| Crystal | System | Functional | Remark | Result |
|---|---|---|---|---|
| antipolar orthorhombic (Pbca) ZrO2 with Sc on 3.12% of the cation sites and Nb on 3.12% of the cation sites | stress-free, one quasi-random Zr30ScNbO64 cell | r²SCAN+rVV10 | - | mean Bader charge on Sc atoms 2.14 e; mean Bader charge on Zr atoms 2.69 e; mean Bader charge on Nb atoms 2.88 e; mean Bader charge on O atoms -1.34 e |
| gas-phase reaction SiF3(StBu) → SiF3 + StBu | - | a collision-limit estimate on r²SCAN-D4//PBE0-D3(BJ) | not checked against measurements | log10 of the upper-bound first-order rate constant (s⁻¹) in the high-pressure limit at 200 °C -22.5; log10 of the upper-bound first-order rate constant (s⁻¹) in the high-pressure limit at 300 °C -15.2; log10 of the upper-bound first-order rate constant (s⁻¹) in the high-pressure limit at 400 °C -10.1 |
| pristine Cu(111) | reaction Ru(tmm)(CO)3 → Ru(tmm)(CO)2* + CO* (Ru(tmm)(CO)3 = tricarbonyl(trimethylenemethane)ruthenium) at a full inhibitor layer of aniline (bound by aniline → C6H6N* + ½ H2; 5.4 per nm²), 1.48 nm² cell | rev-vdW-DF2//r²SCAN+rVV10 | not checked against measurements; a higher saddle may lie on the way; a surface atom is drawn up, over an unknown barrier; an unconfirmed saddle | transition-state energy relative to the separated reactants 1.93 eV; activation barrier relative to the adsorbed state 2.23 eV; ΔE_TS, inhibited minus uninhibited surface, each at its best site 1.99 eV |
| gas-phase reaction [Mo(OH)5]2 → 2 Mo(OH)5 | - | CCSD(T)//PBE0-D3(BJ) | not checked against measurements; a ground state's spin is unsure | enthalpy change of dissociation at 298 K 92.1 kJ/mol |